Computed values

Q: What does LDA give for magnesium acetylide (MgC2) (P42/mnm)?
A: The cell volume per atom is 12.2 Å^3/atom.

Task: estimate the GGA-PBEsol result for PbSi3 (Fmm2).
Answer: cell volume per atom 25.6 Å^3/atom

Task: estimate the DD-r2SCANH result for Cs2Li2SnO4 (C2/m) (on the lattice of Rb2Li2SnO4).
Answer: calculated direct band gap 6.192 eV

Q: What does optB88-vdW give for N1 V3 (P6322) (at the lattice parameters of Co3N)?
A: The DOS within ~0.2 eV of E_F is 0.982 states/eV per atom.

Task: estimate the HSE12 result for Mg2 O8 Pb1 Sn1 Zn2 (C2/m).
Answer: conduction-band effective mass 0.29 m_e

Task: estimate the LDA result for Au4CuSn3 (Pmm2) (remark: doubtful: it relaxed to a cell whose proportions differ from the given one's by over 8%).
Answer: E_f 0.03 eV per atom

Q: What does HSE give for ordered Zn0.5Hg0.5Se0.25S0.75 (P1) (at the lattice parameters of Zn2Cd2SeS3)?
A: The lowest ω_opt(Γ) (< 0 if imaginary) is 26.96 cm⁻¹.

Task: estimate the GGA-PBEsol result for In1 K1 Mg2 S4 (I-42m).
Answer: static ε_r 8.2

Q: What does CHGNet 0.3.0 (machine-learned potential) give for Ti2CuPd5 (I4/mmm) (-3.6% biaxial strain in the (001) plane)?
A: The strain energy is 19.76 meV/atom and the mean in-plane normal stress in the tension-positive convention is -6.521 GPa.

Task: estimate the MS2 result for Ni1 Ru2 (P-3m1).
Answer: calculated energy gap 0.00 eV

Q: What does CAM-B3LYP+SOC give for Al1 N5 Sc2 Y2 (R3m) (-1% axial strain in the [1-100] direction)?
A: The cell volume per atom is 12.0 Å^3/atom.

Task: estimate the PET-OMAD-S (machine-learned potential) result for As2 B4 P1 Sb1 (Pmm2).
Answer: bulk elastic modulus 133 GPa

Q: What does TM give for Ag1 Ti1 (P-6m2)?
A: The DOS within ~0.2 eV of E_F is 0.745 states/eV per atom.

Q: What does AM05 give for C3 Hf2 Ta2 (I4/mmm)?
A: The DOS within ~0.2 eV of E_F is 0.554 states/eV per atom.

Q: What does HSE give for Ba2 O2 Te1 (C2/m)?
A: The calculated direct band gap is 2.431 eV and the direction-averaged hole mass m_h (harmonic mean) is 0.615 m_e.

Task: estimate the HSE result for Pb1 Se1 Sn1 Te1 (Pmm2).
Answer: calculated direct band gap 0.636 eV